First-principles data

baddeleyite (zirconium(IV) oxide), +0.75% (001) biaxial strain by DFT-PBE => E(ε) − E(0) 1.423 meV atom⁻¹, mean biaxial stress (tension positive) 2.690 GPa